Computed values

LC-ωPBE predicts that a near-interface Si dangling bond with three Si back-bonds at SiO2/Si(001) in model 3 (0.8 Å into the Si from interface 2, total charge 0, reaction: Si• + HF → Si-F + H) (remark: one path at one site in one model; the released atom ends up bonded, not free; not checked against measurements) has an initial-state energy on the reaction path, measured from the bare neutral dangling bond and isolated HF of 0.06 eV and a transition-state energy relative to the isolated neutral dangling bond and gas-phase HF of 1.35 eV.
RPBE predicts that a dangling bond of Si3≡Si• type near the Si(001)/HfSiO4 interface (0.5 Å into the Si from interface 2, the lower (001) face of Si against HfSiO4, total charge 0, reaction: Si• + HF → Si-F + H) (remark: one path at one site in one model; the released atom ends up bonded, not free; not checked against measurements) has an initial-state energy on the reaction path, measured from the bare neutral dangling bond and isolated HF of 0.13 eV, a transition-state energy relative to the isolated neutral dangling bond and gas-phase HF of 1.27 eV and a relative energy of the final state (zero: separated neutral dangling bond and HF gas molecule) of -0.19 eV.
HISS predicts that the dangling orbital on indium coordinated by two As and one O in the vicinity of the interface that Al2O3 forms with the In-terminated (001) surface of InAs (0.7 Å into the InAs from interface 2, the lower cation-terminated (001) face of InAs against Al2O3, total charge 0, reaction: among the atoms of In• + HF, a step that breaks In-As and F-H and forms In-O, In-H and Al-F) (remark: one path at one site in one model; not checked against measurements) has an initial-state energy on the reaction path, measured from the bare neutral dangling bond and isolated HF of 0.95 eV.
LC-ωPBE gives a Si dangling bond with two Ge back bonds and one O back bond near the interface between a HfO2/SiO2 stack and Si0.75Ge0.25(001) strained to the Si lattice constant (0.4 Å into the Si0.75Ge0.25 from interface 4, the lower (001) face of Si0.75Ge0.25 against SiO2, total charge 0, reaction: Si• + HF → Si-F + H) (remark: one path at one site in one model; the molecule starts bonded to another atom; the released atom ends up bonded, not free; an end point may not be fully relaxed; the path dips below its start; not checked against measurements) an initial-state energy on the reaction path, measured from the bare neutral dangling bond and isolated HF of -0.63 eV.